tetragonal InTe (I4/mcm) | r²SCAN+rVV10 | D_calc 6.28 g/cm³ | energy above the lowest-energy combination of other phases 67 meV per atom | cohesive energy of the solid 2.95 eV/atom | density of states at the Fermi energy 0.02 per eV per atom; vs measured: density = 6.29 g/cm³ (298 K)
Tl₃LaO₆ (Ia-3) | DFT (r2SCAN) | D_calc 8.89 g/cm³ | energy above the lowest-energy combination of other phases 79 meV per atom | cohesive energy of the solid 4.15 eV/atom
Ag2MgTe2 (P-3m1) | r²SCAN+rVV10 | D_calc 6.63 g/cm³ | energy above the lowest-energy combination of other phases 41 meV per atom | cohesive energy of the solid 3.05 eV/atom
As2SeS2 (P21/c) | r²SCAN+D4 | D_calc 3.97 g/cm³ | energy above the lowest-energy combination of other phases 20 meV per atom
GdWO₄Cl (C2/m) | r²SCAN+U | D_calc 5.82 g/cm³ | energy above the lowest-energy combination of other phases -10 meV per atom
Ra₃LaO₄ (C2/m) | DFT-PBEsol | D_calc 8.79 g/cm³ | energy above the lowest-energy combination of other phases 52 meV per atom | density of states at the Fermi energy 0.25 per eV per atom
ScPt₅Ge (P4/mmm) | DFT (r2SCAN) | D_calc 16.09 g/cm³ | energy above the lowest-energy combination of other phases -36 meV per atom | cohesive energy of the solid 6.06 eV/atom | density of states at the Fermi energy 0.30 per eV per atom
RbBa₂Bi₃O₉ (P-3m1) | DFT (r2SCAN) | D_calc 7.78 g/cm³ | energy above the lowest-energy combination of other phases -5 meV per atom | cohesive energy of the solid 4.25 eV/atom | density of states at the Fermi energy 0.09 per eV per atom
Li₂MnO₂ (P-3m1) | r²SCAN+U | D_calc 3.65 g/cm³ | energy above the lowest-energy combination of other phases 6 meV per atom
Ag₂BeSiTe₄ (I-4) | r²SCAN+rVV10 | D_calc 5.72 g/cm³ | energy above the lowest-energy combination of other phases 4 meV per atom | cohesive energy of the solid 3.29 eV/atom
Ag₄SnSe₅ (P-1) | r²SCAN+rVV10 | D_calc 6.51 g/cm³ | energy above the lowest-energy combination of other phases 56 meV per atom | cohesive energy of the solid 3.12 eV/atom | density of states at the Fermi energy 0.22 per eV per atom
Sr₃Sc₂O₆ (I4/mmm) | DFT (r2SCAN) | D_calc 4.52 g/cm³ | energy above the lowest-energy combination of other phases 35 meV per atom | cohesive energy of the solid 6.13 eV/atom